DFT results

ordered Ge0.5SiSn0.5C (Cm, No. 8) was studied in PBEsol, where its mean distance from Ge to its 5 nearest neighbours equals 2.496 Å.